## PtSe2Br2 (C2/m), nanosheet, layer count 1
optB88-vdW results
remark: doubtful: it includes the strain energy of another functional's geometry
enthalpy of formation: -0.38 eV/atom

## ZnBa2NAs (P2_1/m)
PBEsol+D3(BJ) results
enthalpy of formation: -0.97 eV/atom

## Ga4Al4Ti4CdLi3 (Fmm2)
MACE-MPA-0 (machine-learned potential) results
enthalpy of formation: -0.31 eV/atom

## NbTaK2O6 (I4mm)
RPA@r2SCAN results
remark: doubtful: it includes the strain energy of another functional's geometry
enthalpy of formation: -2.79 eV/atom

## Cs2KRbHg2Te2 (P4222)
DFT (PBEsol) results
enthalpy of formation: -0.73 eV/atom

## In2CoZr4Hf2 (Amm2)
BEEF-vdW results
enthalpy of formation: -0.20 eV/atom

## W3GeSi5 (Fmm2)
r2SCAN+rVV10 results
remark: doubtful: it includes the strain energy of another functional's geometry
enthalpy of formation: -0.25 eV/atom

## Ba4GeBr4 (C2/m)
DFT (PBEsol) results
enthalpy of formation: -1.77 eV/atom

## IrKS2 (R-3m)
DFT (r2SCAN) results
enthalpy of formation: -0.89 eV/atom

## Ta4SrO11 (P6_322)
SevenNet-l3i5 (machine-learned potential) results
enthalpy of formation: -2.96 eV/atom

## Ga3AgBa (I4mm)
DFT (r2SCAN) results
enthalpy of formation: -0.40 eV/atom

## Al7Co5Pt2 (P2/m)
DFT (PBEsol) results
enthalpy of formation: -0.71 eV/atom